Task: estimate the HSE06 ΔSCF on r²SCAN+rVV10 geometries result for a surface Hf atom (bonded to H and 6 O; 0.9 Å below the adsorbate-free surface's top heavy atom; one of 2 alike) beside intact adsorbed SiH4 on HfO$_2$($\bar{1}$11) (monoclinic, clean surface) (at a coverage of 0.76/nm²) (remark: its lab check passed, but had no case like this; its calibration, in a metal, may not carry over; at best metastable, as a reacted form is lower; less sure for a transition metal in a compound).
Answer: Hf 4f7/2 binding energy (referenced to the vacuum level of the adsorbate-free surface, calibrated to one measured line) 21.44 eV